Simulation summary

According to r2SCAN, In<sub>2</sub>PtCu<sub>3</sub>Ce<sub>4</sub> (No. 38) has a ΔH<sub>mix</sub> relative to Ce<sub>2</sub>Pt<sub>2</sub>In (P4/mbm) and Ce<sub>2</sub>Cu<sub>2</sub>In (P4/mbm) of -14.13 meV per atom. At the HSE06 level, Ce$_{4}$CuPt$_{3}$In$_{2}$ (Amm2) (remark: doubtful: it includes the strain energy of another functional's geometry) shows a ΔH<sub>mix</sub> relative to Ce<sub>2</sub>Pt<sub>2</sub>In (P4/mbm) and Ce<sub>2</sub>Cu<sub>2</sub>In (P4/mbm) of -18.24 meV per atom.